Simulation summary

Crystal, Symmetry, Functional, Result
Sr(SH)Cl, "C2/m, no. 12", r2SCAN+rVV10, enthalpy of formation -1.72 eV/atom
ScPSe4, "P-1, no. 2", r2SCAN+rVV10, exfoliation energy per unit area 16.2 meV/Å^2; energy cost per atom of exfoliating a layer 59 meV per atom; monolayer ionization potential 6.19 eV; depth of the monolayer conduction band minimum below the vacuum level 4.66 eV